DFT results

formula	symmetry	functional	result
ordered BaTe0.5Se0.5	R-3m, #166	r2SCAN+rVV10	magnetic moment per atom 0.0 μ_B/atom
ScThSb	I4/mmm, #139	r2SCAN+rVV10	E_f -0.8 eV per atom
H/Ge2/H film with a 2D electron concentration of 6×10¹² cm⁻² at a strain of +1%	-	LDA (rigid bands)	Stark-induced change in the band gap -8 meV; gate bias voltage 0.795 V; capacitance equivalent thickness 2.22 nm
Mg3LaP3	P6_3/mmc, #194	the study of doping limits (r2SCAN, against HSE06's band edges)	Fermi-level limit for hole doping, measured upward from the top of the valence band 0.86 eV; n-type Fermi-level limit below EC -0.69 eV